Computed values

Crystal & Case & Method & Remark & Result \\
\hline
amorphous indium gallium zinc oxide with an atomic ratio of In:Ga:Zn = 10:1:1 & O atom (bonded to 3 In and 1 Zn; to 3 In without the defect; 3.62 Å from the defect) at interstitial H (charge -1; as a hydroxyl; nearest metals Ga at 2.7 Å, Zn at 2.7 Å, In at 2.8 Å, In at 3.0 Å and In at 3.2 Å) & LAK on r2SCAN geometries & such values missed their lab check; a learned potential made the glass; it may ionize in a larger cell; metals trap two of the electrons, and in HSE06 such forms are almost never as stable as charge +1; includes a lasting rearrangement of the glass & C_Q (e²qQ/h) of ¹⁷O 1.40 MHz \\
reactant complex of the gas-phase abstraction Pt(CH3)3Cp + F → Pt(CH2)(CH3)2Cp + HF & 2S+1 = 2 & r2SCAN-D4//ωB97X-D3(BJ) & not checked against measurements & enthalpy at 298 K with respect to the infinitely separated reactants -207.6 kJ/mol \\